Simulation summary

crystal & space group & case & functional & remark & ⁷³Ge Fermi contact hyperfine interaction [MHz] & ⁷³Ge axial hyperfine parameter b (defined by A∥ = a + 2b) [MHz] \\
\hline
alpha-quartz germanium dioxide & - & hydrogen at an interstitial site complexed with hydrogen at an interstitial site, charge +1, spin 1/2, about C1 symmetry, nucleus: Ge with 4 O at 1.73 to 1.74 Å, 3.3 Å from the atom with the most spin & r2SCAN on HSE06 geometries & this charge is never the stable one; the isotropic part lacks core polarization & -34.8 & -1.15 \\
germanium & - & substitutional indium dopant complexed with a substitutional sulfur dopant, at the measured lattice, charge 0, spin 1/2, about C3v symmetry, nucleus: Ge with 4 Ge at 2.45 to 2.46 Å, 3.92 Å from the atom with the most spin, mean of 6 alike & r2SCAN on HSE06 geometries & the cell is far too small for this state; sensitive to the k-mesh; rough, as it's sensitive to the k-mesh; the isotropic part lacks core polarization & -20.1 & -0.56 \\
aluminum nitride & - & germanium substitutional on aluminum complexed with a vacancy on the aluminum sublattice, charge 0, spin 1, about C1 symmetry, nucleus: Ge with 4 N at 1.79 to 1.90 Å, part of the defect, 3.75 Å from the atom with the most spin & PBEsol on HSE06 geometries & the isotropic part lacks core polarization & 0.65 & 0.03 \\
zinc-blende SiGe & F-43m & Pd on Si's site, an ordered alloy, charge +1, spin 1/2, about C3v symmetry, nucleus: Ge with 3 Si at 2.39 to 2.42 Å and 1 Pd at 2.45 Å, 4.06 Å from the atom with the most spin, mean of 3 alike & r2SCAN on HSE06 geometries & sensitive to the k-mesh; rough, as it's sensitive to the k-mesh; the isotropic part lacks core polarization & -4.78 & -1.63 \\